{"compound": "antipolar orthorhombic Pbca Hf0.5Zr0.5O2 with an uncompensated oxygen-vacancy concentration of 1.56% of O sites", "system": "epitaxial constraint: polar phase (111), biaxial strain +2%, orientation of lowest energy for this phase, 1 SQS, Hf16Zr16O63", "method": "HSE06 on r²SCAN+rVV10 geometries", "remark": "not checked against measurements", "theoretical band gap (counting any defect levels) [eV]": 2.4}
{"compound": "a bilayer of ZrSSe (Se-Zr-S from the bottom) on GaSe in AbbA BcA stacking", "system": "sites lettered from the bottom, anions in capitals, strained to a common lattice", "method": "optB86b-vdW", "remark": "not checked against measurements", "theoretical band gap [eV]": 0.6}
{"compound": "HfO2 (orthorhombic, Pca21, polar) with 3.12% of the anions replaced by N and 3.12% by H", "system": "zero stress, Hf32O60N2H2 supercell, homogeneous polarization switching via the tetragonal phase", "method": "HSE06 on r²SCAN+rVV10 geometries", "theoretical band gap (at the transition state) [eV]": 5.8}
{"compound": "wurtzite GaN with Zn on 12.5% of the cation sites and Sn on 12.5% of the cation sites", "system": "stress-free, one quasi-random Ga36Zn6Sn6N48 cell, lowest unconstrained path found for polarization reversal in 48 formula units", "method": "HSE06 on r²SCAN+rVV10 geometries", "theoretical band gap (at the transition state) [eV]": 1.6}
{"compound": "Hf0.5Zr0.5O2:Se in the polar Pca21 orthorhombic phase, 3.12% anion-site substitution", "system": "fully relaxed, single Hf16Zr16O62Se2 SQS", "method": "HSE06 on r²SCAN+rVV10 geometries", "remark": "not checked against measurements", "theoretical band gap (counting any defect levels) [eV]": 3.3}
{"compound": "ZnO in the flat-layer P6_3/mmc-type hexagonal structure (planarity imposed), with Li on 16.7% and In on 16.7% of cation sites", "system": "fully relaxed, single Zn32Li8In8O48 SQS", "method": "HSE06 on r²SCAN+rVV10 geometries", "remark": "this method missed its lab check", "theoretical band gap (counting any defect levels) [eV]": 1.7}
{"compound": "parallel two-layer stack with SnSe2 (AbC) below and MgBr2 (BcA) above", "system": "stacking listed bottom to top, anions in uppercase, layers strained to a common in-plane lattice constant", "method": "HSE06 on r²SCAN+rVV10 geometries", "remark": "not checked against measurements", "theoretical band gap [eV]": 1.5}
{"compound": "Mg:Hf0.75Zr0.25O2 in the antipolar Pbca phase, 6.25 cation% Mg, with compensating V_O on 3.12% of O sites", "system": "fully relaxed, single Hf23Zr7Mg2O62 SQS", "method": "HSE06 on r²SCAN+rVV10 geometries", "remark": "not checked against measurements", "theoretical band gap (counting any defect levels) [eV]": 5.4}
{"compound": "GaN in the flat-layer P6_3/mmc-type hexagonal structure (planarity imposed), with Ca on 25% and Nb on 12.5% of cation sites", "system": "fully relaxed, single Ga30Ca12Nb6N48 SQS", "method": "HSE06 on r²SCAN+rVV10 geometries", "remark": "this method missed its lab check", "theoretical band gap (counting any defect levels) [eV]": 2.1}
{"compound": "HfO2 in the tetragonal P42/nmc phase with 3.12% strontium and 6.25% niobium substitution on the cation sublattice", "system": "fully relaxed, single Hf29Nb2SrO64 SQS", "method": "HSE", "remark": "not checked against measurements; the tetragonal cell is distorted, and is tetragonal only on average", "theoretical band gap (counting any defect levels) [eV]": 5.0}
{"compound": "Sc:HfO2 in the antipolar Pbca phase, 6.25 cation% Sc, with compensating V_O on 1.56% of O sites", "system": "epitaxial constraint: polar phase (111), biaxial strain +1%, orientation of lowest energy for this phase, 1 SQS, Hf30Sc2O63", "method": "HSE06 on r²SCAN+rVV10 geometries", "remark": "not checked against measurements", "theoretical band gap (counting any defect levels) [eV]": 5.1}
{"compound": "wurtzite AlN:Mg,Hf (25 cation% Mg, 25 cation% Hf, dopants filling adjacent basal cation planes sequentially)", "system": "zero stress, Al24Mg12Hf12N48 supercell, homogeneous polarization switching via the layered hexagonal phase", "method": "HSE06 on r²SCAN+rVV10 geometries", "theoretical band gap (at the transition state) [eV]": 3.5}
{"compound": "wurtzite GaN alloyed with Ca and Ge at 12.5% and 12.5% of the cation sites, respectively", "system": "zero external stress, single Ga36Ca6Ge6N48 SQS cell, concerted ferroelectric switching via layered hexagonal geometry", "method": "HSE06 on r²SCAN+rVV10 geometries", "theoretical band gap (at the transition state) [eV]": 2.2}
{"compound": "vacancy-compensated antipolar Pbca-HfO2 (12.5 cation% Gd, 6.25 cation% Si, 3.12% of O sites vacant)", "system": "fully relaxed, single Hf26Gd4Si2O62 SQS", "method": "r²SCAN", "remark": "not checked against measurements; 4f levels left out", "theoretical band gap (counting any defect levels) [eV]": 4.5}
{"compound": "zinc blende AlN with B on 4.17% of the cation sites and Y on 4.17% of the cation sites", "system": "stress-free, one quasi-random Al44B2Y2N48 cell", "method": "r²SCAN+rVV10", "remark": "the same calculation in HSE06 missed its lab check", "theoretical band gap (counting any defect levels) [eV]": 3.5}
{"compound": "monoclinic (P21/c) HfO2 with Y on 6.25% of the cation sites and compensating vacancies on 1.56% of the O sites, with the dopants filling adjacent cation planes in turn, normal to the polar phase's c axis", "system": "stress-free, Hf30Y2O63 cell", "method": "HSE06 on r²SCAN+rVV10 geometries", "remark": "not checked against measurements", "theoretical band gap (counting any defect levels) [eV]": 5.2}
{"compound": "wurtzite GaN alloyed with Mg and W at 12.5% and 4.17% of the cation sites, respectively", "system": "zero external stress, single Ga40Mg6W2N48 SQS cell, concerted ferroelectric switching via layered hexagonal geometry", "method": "HSE06 on r²SCAN+rVV10 geometries", "theoretical band gap (at the transition state) [eV]": 2.2}
{"compound": "orthorhombic HfO2 (Pbcn, nonpolar) doped with 6.25 cation% Al and 3.12 anion% H", "system": "fully relaxed, single Hf30Al2O62H2 SQS", "method": "HSE06 on r²SCAN+rVV10 geometries", "remark": "not checked against measurements", "theoretical band gap (counting any defect levels) [eV]": 6.2}
{"compound": "tetragonal (P42/nmc) Hf0.5Zr0.5O2 with Mg on 3.12% of the cation sites and W on 3.12% of the cation sites", "system": "stress-free, one quasi-random Hf15Zr15MgWO64 cell", "method": "HSE06 on r²SCAN+rVV10 geometries", "remark": "not checked against measurements", "theoretical band gap (counting any defect levels) [eV]": 4.2}
{"compound": "cation-codoped polar orthorhombic ZrO2 containing Mg (6.25% of cation sites) and Mo (6.25% of cation sites)", "system": "zero pressure, single Zr28Mg2Mo2O64 SQS realization, uniform (no nucleation or domain walls) switching via Pbcm with through-plane O displacement past the cations", "method": "HSE06 on r²SCAN+rVV10 geometries", "theoretical band gap (at the transition state) [eV]": 3.2}
{"compound": "Y:Hf0.5Zr0.5O2 in the antipolar Pbca phase, 12.5 cation% Y, with compensating V_O on 3.12% of O sites", "system": "epitaxial constraint: polar phase (111), biaxial strain +2%, orientation of lowest energy for this phase, 1 SQS, Hf14Zr14Y4O62", "method": "HSE06 on r²SCAN+rVV10 geometries", "remark": "not checked against measurements", "theoretical band gap (counting any defect levels) [eV]": 5.4}
{"compound": "ZrO2:(La,H) in the polar Pca2₁ phase, 6.25% cation-site La and 3.12% anion-site H", "system": "zero pressure, single Zr30La2O62H2 SQS realization, uniform (no nucleation or domain walls) switching via Pbcm with through-plane O displacement past the cations", "method": "HSE06 on r²SCAN+rVV10 geometries", "theoretical band gap (at the transition state) [eV]": 5.4}
{"compound": "Na-doped KTaO3 perovskite (1 Na replacing K per 8 f.u.)", "system": "stress-free, space group Pm-3m", "method": "DD-PBE0 on r²SCAN+rVV10 geometries", "remark": "not checked against measurements", "theoretical band gap [eV]": 3.8}